{"formula": "the gas-phase dissociation CFCl2Br⁻ → CCl2Br⁻ + F", "xc": "ωB97M-V//ωB97X-D3(BJ)", "remark": "not checked against measurements", "dissociation energy at 0 K [eV]": 3.63}
{"formula": "gas-phase dissociation SiH(NEt2)⁺ → SiH⁺ + NEt2", "xc": "ωB97M-V//ωB97X-D3(BJ)", "remark": "not checked against measurements", "dissociation energy at 0 K [eV]": 3.92}
{"formula": "dissociation of gaseous W(CO)₂(PH₃)⁻ into W(CO)(PH₃)⁻ and CO", "xc": "ωB97M-V//ωB97X-D3(BJ)", "remark": "not checked against measurements; spin-contaminated", "dissociation energy at 0 K [eV]": 2.75}
{"formula": "gas-phase dissociation TiCl(NMe2)2⁻ → Ti(NMe2)2 + Cl⁻", "xc": "ωB97M-V//ωB97X-D3(BJ)", "remark": "not checked against measurements; a ground state's spin is unsure", "dissociation energy at 0 K [eV]": 2.18}
{"formula": "gas-phase unimolecular decomposition of the InCl₂(NH₂) cation to the InCl₂ cation and neutral NH₂", "xc": "ωB97M-V//ωB97X-D3(BJ)", "remark": "not checked against measurements", "dissociation energy at 0 K [eV]": 1.67}
{"formula": "gas-phase dissociation ZrCl(OMe)⁻ → Zr(OMe)⁻ + Cl", "xc": "ωB97M-V//ωB97X-D3(BJ)", "remark": "not checked against measurements", "dissociation energy at 0 K [eV]": 5.87}
{"formula": "breakup of the free In(OH)₂⁻ ion into separated In(OH) and OH⁻ fragments", "xc": "ωB97M-V//ωB97X-D3(BJ)", "remark": "not checked against measurements", "dissociation energy at 0 K [eV]": 2.41}
{"formula": "gas-phase fragmentation of PtOF₂⁺ to F⁺ and neutral PtOF", "xc": "ωB97M-V//ωB97X-D3(BJ)", "remark": "not checked against measurements; a ground state's spin is unsure", "dissociation energy at 0 K [eV]": 8.95}
{"formula": "loss of Br⁻ from gaseous SnFBr₂⁻ to give SnFBr", "xc": "ωB97M-V//ωB97X-D3(BJ)", "remark": "not checked against measurements", "dissociation energy at 0 K [eV]": 2.03}
{"formula": "gas-phase reaction H₂SO₄⁻ (weakly bound complex) → HOSO₃⁻ + H", "case": "parent molecule: sulfuric acid", "xc": "ωB97M-V//ωB97X-D3(BJ)", "remark": "not checked against measurements", "dissociation energy at 0 K [eV]": 1.71}
{"formula": "Cr(CO)₃⁺ → CO⁺ + Cr(CO)₂ (gas phase)", "xc": "ωB97M-V//ωB97X-D3(BJ)", "remark": "not checked against measurements; spin-contaminated", "dissociation energy at 0 K [eV]": 9.67}
{"formula": "gas-phase cleavage of the parent ion InHI₂⁺ into the fragment ion InHI⁺ and atomic I", "xc": "ωB97M-V//ωB97X-D3(BJ)", "remark": "not checked against measurements", "dissociation energy at 0 K [eV]": 0.70}
{"formula": "loss of Cl⁻ from gaseous VOCl₂⁻ to give VOCl", "xc": "ωB97M-V//ωB97X-D3(BJ)", "remark": "not checked against measurements; unsure, as CCSD(T) disagrees", "dissociation energy at 0 K [eV]": 3.30}
{"formula": "gas-phase fragmentation of the RuOF₂⁻ anion to RuOF⁻ and atomic fluorine", "xc": "ωB97M-V//ωB97X-D3(BJ)", "remark": "not checked against measurements; a ground state's spin is unsure", "dissociation energy at 0 K [eV]": 4.84}
{"formula": "the gas-phase dissociation SbClBr⁺ → SbBr⁺ + Cl", "xc": "ωB97M-V//ωB97X-D3(BJ)", "remark": "not checked against measurements", "dissociation energy at 0 K [eV]": 3.17}
{"formula": "gas-phase dissociation RhCp⁺ → Rh + Cp⁺", "xc": "ωB97M-V//ωB97X-D3(BJ)", "remark": "not checked against measurements; a ground state's spin is unsure; an atom's spin-orbit lowering may be too small", "dissociation energy at 0 K [eV]": 5.05}
{"formula": "the gas-phase dissociation GeH3(NMe2)⁺ → GeH2(NMe2) + H⁺", "xc": "ωB97M-V//ωB97X-D3(BJ)", "remark": "not checked against measurements", "dissociation energy at 0 K [eV]": 9.07}
{"formula": "loss of Cl⁻ from gaseous W(CF₃)Cl₅⁻ to give W(CF₃)Cl₄", "xc": "ωB97M-V//ωB97X-D3(BJ)", "remark": "not checked against measurements; far from the other functionals", "dissociation energy at 0 K [eV]": 2.91}
{"formula": "gas-phase dissociation CH2=CF⁻ → CH2C + F⁻", "case": "parent molecule: 1-fluorovinyl radical", "xc": "ωB97M-V//ωB97X-D3(BJ)", "remark": "not checked against measurements", "dissociation energy at 0 K [eV]": 2.04}
{"formula": "the gas-phase dissociation Ru(cod)⁺ → Ru + cod⁺", "case": "cod: 1,5-cyclooctadiene", "xc": "ωB97M-V//ωB97X-D3(BJ)", "remark": "not checked against measurements; an atom's spin-orbit lowering may be too small", "dissociation energy at 0 K [eV]": 5.35}
{"formula": "gas-phase dissociation RuMeF3⁺ (rearranged) → RuF3⁺ + CH3", "xc": "ωB97M-V//ωB97X-D3(BJ)", "remark": "not checked against measurements; a ground state's spin is unsure; spin-contaminated; lacks the spin-orbit correction", "dissociation energy at 0 K [eV]": 3.10}
{"formula": "the gas-phase dissociation AsH2⁻ → AsH⁻ + H", "xc": "ωB97M-V//ωB97X-D3(BJ)", "remark": "not checked against measurements", "dissociation energy at 0 K [eV]": 3.08}
{"formula": "the gas-phase dissociation SeHBr⁺ → SeBr + H⁺", "xc": "ωB97M-V//ωB97X-D3(BJ)", "remark": "not checked against measurements", "dissociation energy at 0 K [eV]": 7.16}
{"formula": "gas-phase dissociation BMeI⁺ → BI + CH3⁺", "xc": "ωB97M-V//ωB97X-D3(BJ)", "remark": "not checked against measurements", "dissociation energy at 0 K [eV]": 6.30}
{"formula": "the gas-phase dissociation GeH2Cl⁺ → GeH2⁺ (as loosely held pieces) + Cl", "xc": "ωB97M-V//ωB97X-D3(BJ)", "remark": "not checked against measurements", "dissociation energy at 0 K [eV]": 3.77}
{"formula": "reaction CuI⁻(g) → Cu(g) + I⁻(g)", "xc": "ωB97M-V//ωB97X-D3(BJ)", "remark": "not checked against measurements", "dissociation energy at 0 K [eV]": 1.19}
{"formula": "gas-phase fragmentation of the rearranged GeBrI₃⁺ cation to Br⁺ and neutral GeI₃", "xc": "ωB97M-V//ωB97X-D3(BJ)", "remark": "not checked against measurements", "dissociation energy at 0 K [eV]": 5.29}
{"formula": "the gas-phase dissociation BH2(PH3)⁺ → BH(PH3)⁺ + H", "xc": "ωB97M-V//ωB97X-D3(BJ)", "remark": "not checked against measurements", "dissociation energy at 0 K [eV]": 4.58}
{"formula": "the gas-phase dissociation IrF2(NH2)⁻ → IrF2 + NH2⁻", "xc": "ωB97M-V//ωB97X-D3(BJ)", "remark": "not checked against measurements", "dissociation energy at 0 K [eV]": 3.90}
{"formula": "the gas-phase dissociation VOF2⁺ → VOF⁺ + F", "xc": "ωB97M-V//ωB97X-D3(BJ)", "remark": "not checked against measurements", "dissociation energy at 0 K [eV]": 3.83}
{"formula": "gas-phase fragmentation of IrHCl⁺ to H⁺ and neutral IrCl", "xc": "ωB97M-V//ωB97X-D3(BJ)", "remark": "not checked against measurements", "dissociation energy at 0 K [eV]": 7.22}
{"formula": "Si(SiH₃)Cl⁺ → SiH₃⁺ + SiCl (gas phase)", "xc": "ωB97M-V//ωB97X-D3(BJ)", "remark": "not checked against measurements", "dissociation energy at 0 K [eV]": 2.31}